Simulation summary

With r²SCAN+rVV10, we obtain for AgPb2Cl6 [P42/mnm] an enthalpy of formation of -1.1 eV atom⁻¹.

Calculations on La₃NTe₃ [No. 12] with r²SCAN+rVV10 yield an enthalpy of formation of -1.9 eV atom⁻¹.

Calculations on Ce₂Pt₃ZnSi₄ [No. 115] with r2SCAN meta-GGA yield an enthalpy of formation of -1.1 eV atom⁻¹.

Calculations on NiPd₂I₆ [No. 12] with r²SCAN+U+rVV10 yield an enthalpy of formation of -0.2 eV atom⁻¹.

With r2SCAN meta-GGA, we obtain for CsCl-type TmAu [Pm-3m] an enthalpy of formation of -1.0 eV atom⁻¹.

With r2SCAN meta-GGA, we obtain for CaAl2Se2S2 [Cccm] an enthalpy of formation of -1.5 eV atom⁻¹.

Calculations on K₂Ge₃Cl₈ [No. 12] with r²SCAN+rVV10 yield an enthalpy of formation of -1.3 eV atom⁻¹.

Calculations on LaMg₃Al₂ [No. 71] with r2SCAN meta-GGA yield an enthalpy of formation of -0.2 eV atom⁻¹.

Calculations on PrNi₁₂B₆ [No. 36] with r2SCAN meta-GGA yield an enthalpy of formation of -0.4 eV atom⁻¹.

Calculations on Au₂SnBi [No. 6] with r2SCAN meta-GGA yield an enthalpy of formation of 0.0 eV atom⁻¹.

Calculations on Sc₆RhCu₂ [No. 71] with r2SCAN meta-GGA yield an enthalpy of formation of -0.3 eV atom⁻¹.

With r²SCAN+rVV10, we obtain for Ba₂AgAs [No. 225] an enthalpy of formation of -0.9 eV atom⁻¹.

Calculations on Ni₆InSi [No. 123] with r2SCAN meta-GGA yield an enthalpy of formation of -0.2 eV atom⁻¹.

With r2SCAN meta-GGA, we obtain for Sc₃In₇ [No. 12] an enthalpy of formation of -0.4 eV atom⁻¹.

Calculations on SrSc₄S₆ [No. 63] with r2SCAN meta-GGA yield an enthalpy of formation of -2.2 eV atom⁻¹.

With r2SCAN meta-GGA, we obtain for BaSrMgTaO₆ [No. 216] an enthalpy of formation of -3.0 eV atom⁻¹.

Calculations on CuInZrTeSe₂ [No. 63] with r²SCAN+rVV10 yield an enthalpy of formation of -0.8 eV atom⁻¹.

With r2SCAN meta-GGA, we obtain for Sr₇Ni [No. 15] an enthalpy of formation of 0.0 eV atom⁻¹.

With r²SCAN+rVV10, we obtain for C₆H₅ClIN [No. 19] an enthalpy of formation of 0.0 eV atom⁻¹.

Calculations on Rb2Tm2NpS6 [C2/m] with r²SCAN+rVV10 yield an enthalpy of formation of -2.1 eV atom⁻¹.

With r²SCAN+U, we obtain for Na₄MgNi₄O₁₀ [No. 1] an enthalpy of formation of -1.5 eV atom⁻¹.

With r2SCAN meta-GGA, we obtain for Ti2Ni9Ga [P4/mmm] an enthalpy of formation of -0.4 eV atom⁻¹.

Calculations on YAgS₂ [No. 62] with r2SCAN meta-GGA yield an enthalpy of formation of -1.6 eV atom⁻¹.

Calculations on Rb₂KHgF₅ [No. 71] with r2SCAN meta-GGA yield an enthalpy of formation of -2.4 eV atom⁻¹.